DFT results

compound, space group, system, theory, remark, result
FeCo15Ni4, "P4/mmm, #123", at 7.5 GPa, DFT (r2SCAN), -, relative volume change -3.563 %
Ti2W2Co2NiPt, "Cmmm, #65", -, hybrid DFT (HSE06), doubtful: it includes the strain energy of another functional's geometry, formation energy from the elements 0.00 eV/atom
Fe9Co2Pd, "P4/mmm, #123", -, SevenNet-0 (machine-learned potential), -, "second-order elastic constant C44 69.87 GPa; Poisson's ratio from the Hill-averaged bulk and shear moduli 0.431; vL (polycrystal) 5.858 km s⁻¹; speed of sound (shear waves, polycrystal) 2.033 km s⁻¹; ΘD (elastic) 300.0 K"
Nb10Ge7, P-31m, -, optB86b-vdW, doubtful: it includes the strain energy of another functional's geometry, formation energy from the elements -0.47 eV/atom
Hf8NiCo3, "P4/mmm, #123", +1.5% biaxial strain in the (001) plane, DFT (r2SCAN), -, length of lattice vector a 3.215 Å; c lattice constant 20.88 Å; mass per unit volume 12.80 g/cc; average nearest-neighbor distance 2.766 Å; smallest first-neighbour distance of hafnium 2.756 Å; maximum first-shell bond length around hafnium 3.215 Å
Ga2SiGeO6, "P31m, #157", at 3 GPa, DSH, -, calculated band gap 6.26 eV
LaAsO4, I41/a, on the lattice of LaSbO4, hybrid DFT (HSE06), -, conduction-band effective mass 0.48 mₑ
MgErIr4, F-43m, -, AM05+U, -, magnetization M 0.50 μB per atom